Calculated properties

formula & space group & system & functional & highest principal refractive index at 450 nm \\
\hline
Nb4 O15 Sr5 & P-3m1 & gap: own, wavelength: 450, height: 90 & r2SCAN, with independent particles & 2.40 \\